Calculated properties

We ran DD-r2SCAN + one-dimensional multiphonon theory with HSE06 coupling on a S(Ge) center in Ge (total spin moment of 1 μB in the +1 charge state and 0 μB in the 0 charge state) (remark: it has rearranged away from the named sites; the carrier changes its orbital on the way; one vibration describes it poorly; such values missed their lab check badly, and real capture can be far faster) and found that its direct multiphonon capture cross-section at 300 K (hole capture at charge 0) is 8.5e-15 cm². We ran HISS + one-dimensional multiphonon theory with HSE06 coupling on a Mo(Hf) center in baddeleyite-type HfO2 (total spin moment of 1 μB in the +1 charge state and 2 μB in the 0 charge state) (remark: the host also self-traps holes; from an extrapolated curve; such values missed their lab check badly, and real capture can be far faster) and found that its direct multiphonon capture cross-section at 300 K (hole capture at charge 0) is 1.2e-22 cm². When a vacancy of Ga next to a vacancy of N in wurtzite GaN [P63mc] (net spin 2 μB at charge +2 and 1 μB at charge +1) is calculated with HSE06 + one-dimensional multiphonon theory (remark: the carrier changes its orbital on the way; such values missed their lab check badly, and real capture can be far faster), the direct multiphonon capture cross-section at 300 K (hole capture at charge +1) is 2.9e-18 cm², the direct multiphonon capture cross-section at 150 K (hole capture at charge +1) is 3.9e-19 cm², the direct multiphonon capture cross-section at 450 K (hole capture at charge +1) is 8.7e-18 cm², the direct multiphonon capture coefficient at 300 K (hole capture at charge +1) is 2.9e-11 cm³/s and the activation energy of the capture cross-section near 300 K (hole capture at charge +1) is 0.07 eV. We ran r2SCAN + one-dimensional multiphonon theory with HSE06 coupling on a Vac(Al) center in sapphire (Al2O3) (total spin moment of 3 μB in the 0 charge state and 2 μB in the -1 charge state) (remark: the spin is unsure; from an extrapolated curve; other routes probably dominate; such values missed their lab check badly, and real capture can be far faster) and found that its direct multiphonon capture cross-section at 300 K (hole capture at charge -1) is 1.9e-16 cm². We ran r2SCAN + one-dimensional multiphonon theory with HSE06 coupling on an Au(In) center in InP (total spin moment of 2 μB in the 0 charge state and 1 μB in the -1 charge state) (remark: the spin is unsure; from an extrapolated curve; other routes probably dominate; such values missed their lab check badly, and real capture can be far faster) and found that its direct multiphonon capture cross-section at 300 K (hole capture at charge -1) is 2.8e-15 cm². When Al on Zn's site next to a vacancy of O in InGaZnO4 [P2/m] (with its cations ordered, on the O site with 2 Ga + 2 Zn neighbours at a mean 2.03 Å, net spin 1 μB at charge +2 and 0 μB at charge +1, in a metastable form at charge +2) is calculated with HISS + one-dimensional multiphonon theory with HSE06 coupling (remark: one charge is never the lowest (negative U); the pair isn't bound at some charges; near or past the s-wave limit, so it only shows fast capture; such values missed their lab check badly, and real capture can be far faster), the direct multiphonon capture cross-section at 300 K (electron capture at charge +2) is 1.4e-12 cm². When a N(Si) center in beta-Si3N4 [P63/m, No. 176] (total spin moment of 0 μB in the +1 charge state and 1 μB in the 0 charge state) is calculated with HSE06 + one-dimensional multiphonon theory (remark: the carrier changes its orbital on the way; such values missed their lab check badly, and real capture can be far faster), the direct multiphonon capture cross-section at 300 K (hole capture at charge 0) is 1.3e-14 cm², the direct multiphonon capture cross-section at 150 K (hole capture at charge 0) is 1.8e-14 cm², the direct multiphonon capture cross-section at 450 K (hole capture at charge 0) is 1.1e-14 cm², the direct multiphonon capture coefficient at 300 K (hole capture at charge 0) is 1.5e-07 cm³/s and the activation energy of the capture cross-section near 300 K (hole capture at charge 0) is -0.01 eV. We ran DD-r2SCAN + one-dimensional multiphonon theory with HSE06 coupling on a N(O) center in ZnO (total spin moment of 2 μB in the +1 charge state and 1 μB in the 0 charge state) (remark: one charge is never the lowest (negative U); from an extrapolated curve; near or past the s-wave limit, so it only shows fast capture; such values missed their lab check badly, and real capture can be far faster) and found that its direct multiphonon capture cross-section at 300 K (hole capture at charge 0) is 3.7e-14 cm². We ran HISS + one-dimensional multiphonon theory with HSE06 coupling on a Ni(Si) center in β-SiC (total spin moment of 2 μB in the 0 charge state and 3 μB in the -1 charge state) (remark: other routes probably dominate; such values missed their lab check badly, and real capture can be far faster) and found that its direct multiphonon capture cross-section at 300 K (electron capture at charge 0) is 3.9e-23 cm². We ran r2SCAN + one-dimensional multiphonon theory with HSE06 coupling on a N(i) center in Si (total magnetization (μB): 1 for q = 0, 0 for q = -1, metastable minimum for q = -1) (remark: one charge would lose its carrier to a band; such values missed their lab check badly, and real capture can be far faster) and found that its direct multiphonon capture cross-section at 300 K (electron capture at charge 0) is 2.5e-15 cm². We ran DD-r2SCAN + one-dimensional multiphonon theory with HSE06 coupling on a Cu(Ga) center in beta-Ga2O3 (Ga site, CN = 6 (O), d_avg = 2.00 Å, M = 3 μB (q = +1), 2 μB (q = 0)) (remark: the carrier changes its orbital on the way; the host also self-traps holes; from an extrapolated curve; near or past the s-wave limit, so it only shows fast capture; such values missed their lab check badly, and real capture can be far faster) and found that its direct multiphonon capture cross-section at 300 K (hole capture at charge 0) is 2.6e-14 cm². When the P(Si)–Vac(O) pair in quartz (SiO2) [P3221, No. 154] (total magnetization (μB): 1 for q = 0, 0 for q = -1, metastable minimum for q = -1) is calculated with HISS + one-dimensional multiphonon theory with HSE06 coupling (remark: such values missed their lab check badly, and real capture can be far faster), the direct multiphonon capture cross-section at 300 K (electron capture at charge 0) is 2.5e-15 cm². When Ag on Ti's site in rutile TiO2 [P42/mnm] (net spin 1 μB at charge -2 and 0 μB at charge -3) is calculated with DD-r2SCAN + one-dimensional multiphonon theory with HSE06 coupling (remark: depends on the cell's size; the host also self-traps holes; from an extrapolated curve; other routes probably dominate; depends on where the coupling is taken; such values missed their lab check badly, and real capture can be far faster), the direct multiphonon capture cross-section at 300 K (hole capture at charge -3) is 1.4e-23 cm².